DFT results

Calculations on a nanosheet of HfSnS2Se2 (P2/m) (1 monolayer) with LDA (remark: doubtful) yield an electron work function of 6.38 eV.

Calculations on a Fe2Ni(110) slab (I4/mmm) (5.2-Å-thick slab) with PBEsol yield an electron work function of 4.61 eV.

Calculations on a film, in (100) orientation, of WMoSi4 (thickness ≈ 8 Å, indexed as {001} in the underlying tetragonal cell, As substituted for the outermost Si) with PBE yield an electron work function of 4.75 eV.

With r²SCAN, we obtain for a HfTiSi2(010) slab (Pmc21) (15.3-Å-thick slab) an electron work function of 3.96 eV.

With r²SCAN, we obtain for a BVS4(100) slab (I-4) (12.6-Å-thick slab) an electron work function of 5.40 eV.

Calculations on an α-LaC2(110) slab (11.2-Å-thick slab) with r²SCAN yield an electron work function of 2.27 eV.

With r²SCAN, we obtain for an Au2CuSn3(10-10) slab (P-3m1) (7.4-Å-thick slab) an electron work function of 4.32 eV.

Calculations on a film, in (100) orientation, of ThPd2Si2 (thickness ≈ 10 Å, Mn substituted for the outermost Pd) with r²SCAN yield an electron work function of 4.05 eV.

With PBE, we obtain for a FeB-type HfSi(100) slab (10.4-Å-thick slab) an electron work function of 2.80 eV.

With PBE+D3(BJ), we obtain for a sheet of MoReS4 (C2/m) (2 layers) an electron work function of 4.39 eV.

With PW91, we obtain for a film, in (0001) orientation, of Ag (thickness ≈ 14 Å, Fe substituted for the outermost Ag) an electron work function of 4.36 eV.

Calculations on a NbAl12(001) slab (Im-3) (3.8-Å-thick slab) with PBEsol yield an electron work function of 4.29 eV.

Calculations on a W2GeSi3(110) slab (P4mm) (9.2-Å-thick slab) with rev-vdW-DF2 yield an electron work function of 4.65 eV.

With rev-vdW-DF2, we obtain for a nanosheet of CoSnCl6 (R3) (1 monolayer) an electron work function of 6.52 eV.

Calculations on a NiTeSe(11-20) slab (P3m1) (9.3-Å-thick slab) with PBE yield an electron work function of 4.75 eV.

Calculations on a nanosheet of MnPSe3 (C2/m) (1 monolayer) with LDA yield an electron work function of 5.06 eV.